Calculated properties

compound & symmetry & system & method & remark & result & measured \\
\hline
BST50 & Fm$\bar{3}$m & - & PBEsol & - & heat of formation -3.24 eV per atom & - \\
Be$_{3}$MgO$_{4}$ & Amm2 & - & MACE-MPA-0 (machine-learned potential) & - & min. optical phonon freq. at Γ (imag. as negative) 134.3 cm⁻¹ & - \\
Ga$_{4}$P$_{2}$AsSb & Cm & - & r2SCAN & - & atomic volume 22.9 Å³/atom & - \\
HfZr3Si2Ge2 & Pm & - & PET-MAD-S 1.6 (machine-learned potential) & without LO-TO splitting & ω$_{max}$(Γ) 335 cm⁻¹ & - \\
GeSi$_{2}$N$_{4}$ & R3m & +3% uniaxial deformation along [0001], cell otherwise fixed & HSE03 & - & calculated E$_{g}$^dir 3.329 eV & - \\
LiPtCdGa & F$\bar{4}$3m & - & TPSS & - & atomic volume 15.9 Å³/atom & - \\
cubic strontium hafnate & Pm$\bar{3}$m & - & rSCAN & - & calculated electronic band gap 4.34 eV & band gap = 6.1 eV (cubic perovskite) \\
AgBiCl4 & - & sheet & HSE06 & - & calculated electronic band gap 2.97 eV & - \\